Calculated properties

When cubic NdNiSb (space group F-43m) is calculated with DFT-r2SCAN, the B0 is 91 GPa.
We ran r2SCAN+U on Ca2Fe2O5 (space group Pnma) and found that its B0 is 138 GPa.
We ran DFT-r2SCAN on orthorhombic BaRu2O7 (space group Ama2) and found that its B0 is 56 GPa.
When cubic Rh7IrAl8 (space group Pm-3m) is calculated with DFT-r2SCAN, the B0 is 220 GPa.
We ran DFT-r2SCAN on BeCN2 (space group Cc) and found that its B0 is 204 GPa.
When monoclinic LiGeBO3 (space group Cc) is calculated with DFT-r2SCAN, the B0 is 43 GPa.
When orthorhombic MoMn4Fe3 (space group Fmmm) is calculated with DFT-r2SCAN, the B0 is 126 GPa.
When monoclinic ThZr5Ni2 (space group Cm) is calculated with DFT-r2SCAN, the B0 is 98 GPa.
We ran DFT-r2SCAN on tetragonal MnTiN (space group P4/nmm) and found that its B0 is 156 GPa.
We ran r2SCAN+rVV10 on orthorhombic Cr3OsO6F2 (space group Immm) and found that its B0 is 225 GPa.
When cubic Ti3Fe5Co4Si4 (space group Fm-3m) is calculated with DFT-r2SCAN, the B0 is 220 GPa.
When B34O9S28 (space group P1) is calculated with r2SCAN+rVV10, the B0 is 47 GPa.
When rhombohedral MnV4O5 (space group R-3m) is calculated with r2SCAN+U, the B0 is 179 GPa.
We ran r2SCAN+U on orthorhombic CuGa2O4 (space group Imma) and found that its B0 is 194 GPa.
When orthorhombic HfSe (space group Pnma) is calculated with r2SCAN+rVV10, the B0 is 124 GPa.
We ran DFT-r2SCAN on monoclinic NaSrHgCdGeBi (space group P21/m) and found that its B0 is 39 GPa.